3R-AgInO2, +3.38% shear strain between [1-100] and [11-20] by GGA-PBEsol → elastic strain energy 2.625 meV per atom, shear stress 1.655 GPa
C13H10N4O5 in C2, No. 5, +3% biaxial strain in the (010) plane by rVV10 → elastic strain energy 1.637 meV per atom, average in-plane normal stress (+ tensile, − compressive) 0.834 GPa
S3W in Pm-3m, No. 221, +1% uniaxial strain along [111], other dimensions held by LDA → elastic strain energy 1.092 meV per atom, uniaxial stress (+ tensile, − compressive) 1.431 GPa
O4PtSn in Cmmm, No. 65, +0.75% biaxial strain in the (100) plane by r²SCAN → elastic strain energy 2.381 meV per atom, average in-plane normal stress (+ tensile, − compressive) 4.327 GPa
Cu2SSe3SnZn in P1, No. 1, -1.5% uniaxial strain along [001], other dimensions held by GGA-PBEsol → elastic strain energy 1.846 meV per atom, uniaxial stress (+ tensile, − compressive) -1.681 GPa
S2W in P-6m2, No. 187, +1.5% biaxial strain in the (0001) plane, other dimensions held by CHGNet 0.3.0+D3(BJ) (machine-learned potential) → elastic strain energy 6.176 meV per atom, average in-plane normal stress (+ tensile, − compressive) 3.430 GPa
O5Sc2Sr2 in P4/mmm, No. 123, -3% uniaxial strain along [100] by rigid-ion Morse (force field) → elastic strain energy 3.935 meV per atom, uniaxial stress (+ tensile, − compressive) -2.599 GPa
moissanite-6H (CSi), +1.8% shear strain between [11-20] and [1-100] by EDIP (force field) → elastic strain energy 1.610 meV per atom, shear stress 2.768 GPa